DFT results

Crystal & Space group & Case & Method & Electron effective mass m* [mₑ] \\
\hline
KLaTiO4 & P4/nmm, tetragonal & +0.8% biaxial strain in the (001) plane & r2SCAN & 0.88 \\